Compound & Space group & Method & Calculated excess of the least direct gap over the band gap in TASK [eV] \\
\hline
KTiTaO5 & Pnma & TASK & 0.07 \\